Ru(0001)-(2×2) with 0.25 ML of O in hcp sites, surface Ru atom (bonded to H, O and 9 Ru; 1.1 Å below the adsorbate-free surface's top heavy atom; one of 2 alike) beside reacted PH3 (split into PH2 (on Ru) and H (on Ru)), coverage 0.99 × 10¹⁴ cm⁻² | RPBE ΔSCF on r2SCAN+rVV10 geometries (remark: its lab check passed, but had no case like this; other products may be lower) | core-level Ru 3d5/2 binding energy (from the Fermi level, calibrated to one measured line) 280.04 eV | core-level Ru 3d5/2 binding-energy shift (relative to the substrate's own line) 0.04 eV